DFT results

Formula & System & Theory & Remark & d_max(Xe) below the top atom of the target (negative above it) [Å] & Minimum over time of the distance from the projectile to the nearest Pt atom [Å] & Largest recoil energy imparted to any one platinum atom of the target [eV] \\
\hline
clean (111)-oriented platinum surface & one impact of a neutral 14.3 eV Xe atom, approach at 45° from perpendicular, extrapolated incoming path passing two first-layer Pt atoms at 1.17 and 1.94 Å, target temperature 0 K & r2SCAN molecular dynamics & one trajectory, not a mean & -1.67 & 2.00 & 4.44 \\